Simulation summary

- amorphous mixed oxide of indium, gallium and zinc in the atomic proportions 1:2:1, O atom (bonded to 1 In and 2 Ga; 3.22 Å from the defect) at interstitial H (charge -1; as a hydroxyl; nearest metals Ga at 2.3 Å, Ga at 2.4 Å, In at 2.5 Å, Ga at 2.6 Å and In at 2.9 Å): DFT-r2SCAN (remark: such values missed their lab check; a learned potential made the glass; metals trap two of the electrons, and in HSE06 such forms are almost never as stable as charge +1; includes a lasting rearrangement of the glass) quadrupole coupling C_Q of ¹⁷O 5.98 MHz, field-gradient asymmetry η 0.12
- amorphous oxide of In and Zn in the atomic ratio 1:2, O atom (bonded to 1 In and 3 Zn; 3.04 Å from the defect) at interstitial H (charge -1; as a hydroxyl; nearest metals Zn at 2.3 Å, Zn at 2.5 Å, In at 2.6 Å, In at 2.6 Å and In at 2.8 Å): HSE06 on r2SCAN geometries (remark: such values missed their lab check; a learned potential made the glass; it may ionize in a larger cell; metals trap two of the electrons, and in HSE06 such forms are almost never as stable as charge +1; includes a lasting rearrangement of the glass) quadrupole coupling C_Q of ¹⁷O -2.06 MHz
- amorphous mixed oxide of indium, gallium and zinc in the atomic proportions 1:3:2, O atom (bonded to 3 Ga; to 3 Ga and 1 Zn without the defect; 2.28 Å from the defect) at an O vacancy (charge 0; the missing O was bonded to 1 In, 2 Ga and 1 Zn; nearest metals In at 1.6 Å, Ga at 2.0 Å, Zn at 2.1 Å, Ga at 2.2 Å and Zn at 3.6 Å): DFT-r2SCAN (remark: such values missed their lab check; a learned potential made the glass) quadrupole coupling C_Q of ¹⁷O 3.84 MHz, field-gradient asymmetry η 0.78
- amorphous oxide of Ga and Zn in the atomic ratio 1:2, O atom (bonded to 1 Ga and 4 Zn; to 1 Ga and 3 Zn without the defect; 3.38 Å from the defect) at interstitial H (charge +1; as a hydroxyl; nearest metals Ga at 2.5 Å, Zn at 2.5 Å, Zn at 2.8 Å, Ga at 3.0 Å and Zn at 3.3 Å): HSE06 on r2SCAN geometries (remark: such values missed their lab check; a learned potential made the glass; includes a lasting rearrangement of the glass) quadrupole coupling C_Q of ¹⁷O -1.33 MHz